{"compound": "acid hydrolysis of the B–F bond in [B(OH)F₂–F]⁻ by H₃O⁺ in aqueous solution", "system": "3 extra explicit H2O, [etchant] = 1 M, dissociative mechanism", "method": "ωB97M-V/SMD//B3LYP-D4", "remark": "this method missed its lab check", "G_rel of the reactant complex (RC) at 25 °C, with the infinitely separated reactants set to zero [kJ mol⁻¹]": 10.9, "Gibbs energy of the first transition state relative to the separated reactants (B-F breaks and H transfer, 25 °C) [kJ/mol]": 71.4, "intermediate-state free energy ΔG measured from the separate reactants at 25 °C (bond ruptured, nothing bound in its place) [kJ mol⁻¹]": 69.4, "Gibbs energy ΔG of the post-reactive complex relative to the reactants at infinite separation (25 °C) [kJ mol⁻¹]": 32.5}